Crystal & Symmetry & Case & Theory & Remark & Result \\
\hline
β-Si3N4 & P63/m & C on Si's site next to a vacancy of N, on the N site with 3 Si neighbours at a mean 1.73 Å, net spin 1 μB at charge 0 and 0 μB at charge -1, in a metastable form at charge -1 & DD-r2SCAN & such values missed their lab check & emission width at 0 K (electron capture at charge 0) 0.55 eV; emission width at 0 K (hole capture at charge -1) 0.76 eV \\
4H-SiC & P63mc & substitutional Sc on the Si site next to a vacant C site, at the h site of C and the k site of Si, spin moment 0 μB in charge state +1 and 1 μB in charge state 0 & HISS & such values missed their lab check & emission width at 0 K (electron capture at charge +1) 0.37 eV; emission width at 0 K (hole capture at charge 0) 0.42 eV \\
diamond (C) & - & Al on a lattice site next to H at an interstitial site, spin magnetic moments of 1 and 0 μB in charge states -1 and -2, respectively & DFT (r2SCAN) & the pair isn't bound at some charges; such values missed their lab check & emission width at 0 K (hole capture at charge -2) 0.26 eV \\
monoclinic HfO2 & P21/c & C on O's site next to Si on Hf's site, on the O site with 4 Hf neighbours at a mean 2.20 Å, net spin 1 μB at charge +1 and 0 μB at charge 0 & DFT (r2SCAN) & it has rearranged away from the named sites; one charge is never the lowest (negative U); such values missed their lab check & emission width at 0 K (electron capture at charge +1) 0.50 eV \\
diamond cubic Si & Fd-3m & Zn on a lattice site next to O at an interstitial site, spin magnetic moments of 0 and 1 μB in charge states 0 and -1, respectively, metastable in charge state 0 & DD-r2SCAN & such values missed their lab check & emission width at 0 K (electron capture at charge 0) 0.13 eV; emission width at 0 K (hole capture at charge -1) 0.12 eV \\
wurtzite AlN & - & substitutional Pt on the Al site, spin magnetic moments of 1 and 0 μB in charge states -2 and -3, respectively & DFT (r2SCAN) & such values missed their lab check & emission width at 0 K (hole capture at charge -3) 0.40 eV \\